Computed values

Sr2HgOsO6 (R3)
functional: r2SCAN
basal-plane hole effective mass: 12 m_0
m_h* (∥ c): 16 m_0